Formula & Case & Functional & Remark & Formation energy of the final state from the neutral site and gas-phase HF [eV] \\
\hline
regular In-O bond near the boundary between an amorphous SiO₂ layer and its amorphous InGaZnO₄ underlayer (model 2) & 0.4 Å into the amorphous SiO2 from interface 1, total charge 0, reaction: In-O + HF → In-F + H-O & RPBE & one path at one site in one model; the bonds that change differ from those named; the end is hardly a minimum; not checked against measurements & 1.66 \\